Calculated properties

Formula; Symmetry; System; Functional; Largest lasting moment of a d shell in the paramagnet [μB]; Largest instantaneous moment of a d shell [μB]; Mass enhancement of the quasiparticles
B19 TiPt; Pmma; +2% equibiaxial strain in (100); PBEsol+DMFT; 0.241; 1.619; 1.220
CoAu2NiIn; P3m1; fixed CoAu2AgIn cell; PBEsol+DMFT; 1.403; 1.762; 5.145
Co4Pt5Cu; P4/mmm; +3% biaxial strain in the (001) plane, other dimensions held; PBEsol+DMFT; 1.646; 1.935; 3.947
Pd3Sb2Sn3; R-3m; -; PBEsol+DMFT; 0.019; 0.669; 1.012